r2SCAN+SOC run on GaV₂C MAX phase, (10-10) slab, 7.5 Å slab finished: density of states within about 0.2 eV of the Fermi level = 0.765 states/eV per atom
rev-vdW-DF2 run on orthorhombic NbTa₁₁ (space group Cmmm, orthorhombic), (010) slab, 7.0 Å slab finished: density of states within about 0.2 eV of the Fermi level = 1.397 states/eV per atom
PBEsol run on orthorhombic CoV₁₁ (space group Immm, orthorhombic), (001) slab, 6.1 Å slab finished: density of states within about 0.2 eV of the Fermi level = 1.651 states/eV per atom
r2SCAN+SOC run on tetragonal MoTa (space group I4/mmm, tetragonal), (110) slab, 14.4 Å slab finished: density of states within about 0.2 eV of the Fermi level = 0.832 states/eV per atom
r2SCAN run on orthorhombic AlPd₂Ba (space group Pmmn, orthorhombic) finished: density of states within about 0.2 eV of the Fermi level = 0.346 states/eV per atom
HSE06 run on tetragonal Al₂AgTi (space group I-4m2, tetragonal), (100) slab, 5.8 Å slab finished: density of states within about 0.2 eV of the Fermi level = 0.596 states/eV per atom
r2SCAN run on monoclinic RuCoP₂ (space group P2₁/m, monoclinic) finished: density of states within about 0.2 eV of the Fermi level = 0.293 states/eV per atom
HSE06 run on monoclinic Au₆Pd₂Cr (space group C2/m, monoclinic), (100) slab, 11.5 Å slab (remark: not the ground state) finished: density of states within about 0.2 eV of the Fermi level = 0.255 states/eV per atom, spin polarisation near the Fermi level = 18.88 %, largest spin moment on one atom = 3.944 μB
PBEsol run on Zn₆CuZr₂, (0001)-oriented film, thickness ≈ 11 Å, indices referred to the ordered cell, Hg substituted for the outermost Zn finished: density of states within about 0.2 eV of the Fermi level = 0.698 states/eV per atom
LDA run on tetragonal IrTi₂ (space group I4/mmm, tetragonal) finished: density of states within about 0.2 eV of the Fermi level = 0.426 states/eV per atom, mean Fermi velocity = 4.525 10⁵ m/s
HSE06 run on Ir8Rh (space group I4/mmm), (100) surface, 16.2 Å film finished: density of states within about 0.2 eV of the Fermi level = 0.868 states/eV per atom
PBEsol run on trigonal Cu₂Ni₃Ru (space group P3m1, trigonal), (11-20) slab, 5.1 Å slab finished: density of states within about 0.2 eV of the Fermi level = 1.558 states/eV per atom, spin polarisation near the Fermi level = -47.26 %, largest spin moment on one atom = 0.744 μB
HSE06 run on tetragonal Rh₄TiHf₅ (space group P4/mmm, tetragonal), (101) slab, 9.6 Å slab finished: density of states within about 0.2 eV of the Fermi level = 0.579 states/eV per atom
r2SCAN run on trigonal Zr₄Sb₂AsP (space group P-3m1, trigonal), (11-20) slab, 9.6 Å slab finished: density of states within about 0.2 eV of the Fermi level = 0.446 states/eV per atom
r2SCAN+SOC run on tetragonal MoNb₄Ta₄ (space group I4/mmm, tetragonal), (110) slab, 13.8 Å slab finished: density of states within about 0.2 eV of the Fermi level = 1.207 states/eV per atom
BEEF-vdW run on hexagonal AuCaAs (space group P-6m2, hexagonal), (11-20) slab, 15.2 Å slab finished: density of states within about 0.2 eV of the Fermi level = 0.264 states/eV per atom